DFT results

At the DFT (PBE) level, a (100)-oriented surface of NiPtBe$_{2}$ (Fm$\bar{3}$m) (spin polarisation off) shows a surface energy σ of 2.07 J/m^2.

According to DFT (PBE), a (100)-oriented surface of rock-salt LaSb (Fm$\bar{3}$m) has a surface energy σ of 0.48 J/m^2.

According to r2SCAN+rVV10, the (001) surface of BaZr2S4 (I4/mmm) has a surface energy σ of 0.48 J/m^2.

At the r2SCAN+rVV10 level, a (201)-oriented surface of CeThO$_{4}$ (P4/mmm) shows a surface energy σ of 1.32 J/m^2.

At the r2SCAN meta-GGA level, a (102)-oriented surface of Mg$_{2}$Au (Pnma) shows a surface energy σ of 0.93 J/m^2.

According to DFT (PBE), a (111)-oriented surface of Th$_{3}$Sn (Pm$\bar{3}$n) has a surface energy σ of 0.88 J/m^2.

At the r2SCAN+rVV10 level, a (112)-oriented surface of Th$_{2}$PtSn$_{2}$Ge (Imm2) (remark: perhaps lowered by a distortion) shows a surface energy σ of 0.84 J/m^2.

According to r2SCAN+rVV10, a (110)-oriented surface of KBaAs (F$\bar{4}$3m) has a surface energy σ of 0.48 J/m^2.

According to r2SCAN+rVV10, a (10$\bar{1}$0)-oriented surface of ThCoSn (P$\bar{6}$2m) (spin polarisation off) has a surface energy σ of 1.55 J/m^2.

At the r2SCAN+rVV10 level, the (111) surface of KAcTe2 (Fm-3m) shows a surface energy σ of 0.43 J/m^2.

At the r2SCAN meta-GGA level, a (110)-oriented surface of Nb$_{4}$CuSiSb$_{2}$ (I4/mcm) shows a surface energy σ of 1.08 J/m^2.

At the r2SCAN meta-GGA level, a (01$\bar{1}$5)-oriented surface of Ac$_{2}$PdAs$_{2}$ (R3m) shows a surface energy σ of 0.77 J/m^2.

According to r2SCAN+rVV10, a (100)-oriented surface of NaCl-type PaC has a surface energy σ of 1.67 J/m^2.

According to r2SCAN meta-GGA, a (010)-oriented surface of Zr$_{3}$Al$_{5}$Sb$_{2}$ (Cmmm) has a surface energy σ of 0.43 J/m^2.

According to r2SCAN+rVV10, a (0001)-oriented surface of Li$_{12}$Te$_{5}$I$_{2}$ (R$\bar{3}$m) has a surface energy σ of 0.08 J/m^2.

At the r2SCAN+rVV10 level, a (100)-oriented surface of Zn$_{2}$SnS$_{4}$ (I$\bar{4}$2m) shows a surface energy σ of 0.58 J/m^2.

At the r2SCAN+rVV10 level, a (311)-oriented surface of PdPb$_{2}$ (Fm$\bar{3}$m) shows a surface energy σ of 0.81 J/m^2.

According to r2SCAN+rVV10, a (0001)-oriented surface of Ge$_{9}$As (R3m) has a surface energy σ of 0.54 J/m^2.

At the r2SCAN+rVV10 level, a (111)-oriented surface of full-Heusler Ru$_{2}$TiSn (remark: may be polar) shows a surface energy σ of 3.10 J/m^2.

At the r2SCAN meta-GGA level, the (0001) surface of KZr3Se4 (P-6m2) (another cut) shows a surface energy σ of 0.85 J/m^2.

At the r2SCAN+rVV10 level, a (210)-oriented surface of antiperovskite Ni$_{3}$InN (spin polarisation off) shows a surface energy σ of 1.94 J/m^2.

According to r2SCAN meta-GGA, a (112)-oriented surface of ZrAlSi (I4$_{1}$/amd) has a surface energy σ of 1.52 J/m^2.

According to r2SCAN meta-GGA, a (310)-oriented surface of Th$_{3}$P$_{4}$ (I$\bar{4}$3d) (remark: may be polar) has a surface energy σ of 1.31 J/m^2.

At the DFT (PBE) level, a (10$\bar{1}$3)-oriented surface of LiYGa$_{4}$ (P$\bar{6}$m2) shows a surface energy σ of 0.91 J/m^2.

At the r2SCAN+rVV10 level, a (001)-oriented surface of Ba$_{2}$OsO$_{4}$ (I4/mmm) shows a surface energy σ of 0.66 J/m^2.

According to DFT (PBE), a (110)-oriented surface of RhPb$_{2}$ (I4/mcm) has a surface energy σ of 0.44 J/m^2.

At the DFT (PBE) level, a (001)-oriented surface of CsRh$_{2}$P$_{2}$ (I4/mmm) shows a surface energy σ of 0.25 J/m^2.

At the r2SCAN+rVV10 level, the (010) surface of Ca3Y8N9H2 (C2/m) shows a surface energy σ of 1.13 J/m^2.

According to DFT (PBE), a (11$\bar{2}$0)-oriented surface of La$_{2}$Ac (P6/mmm) has a surface energy σ of 0.74 J/m^2.

At the r2SCAN meta-GGA level, a (0001)-oriented surface of CaLaNi$_{4}$ (P6$_{3}$mc) (spin polarisation off) shows a surface energy σ of 1.04 J/m^2.

According to DFT (PBE), a (210)-oriented surface of CsCl-type LaTl (Pm$\bar{3}$m) has a surface energy σ of 0.80 J/m^2.

According to r2SCAN meta-GGA, a (0001)-oriented surface of Rb$_{2}$Pd$_{2}$Pt (R$\bar{3}$m) has a surface energy σ of 0.08 J/m^2.